Calculated properties

crystal & symmetry & theory & result \\
\hline
orthorhombic scandium gallium aluminum oxide (Sc4GaAlO) & No. 63 & r2SCAN & Al 3p electron count per atom (filled states) 2.8; normalized first moment of the occupied Al 3p projected density of states about EF -1.65 eV; O 2p electron count per atom (filled states) 4.9; normalized first moment of the occupied O 2p projected density of states about EF -6.87 eV \\
rhombohedral intermetallic Th2Ni7 & No. 166 & r2SCAN & mean Th Bader volume 20.2 Å^3; mean Ni Bader volume 12.8 Å^3 \\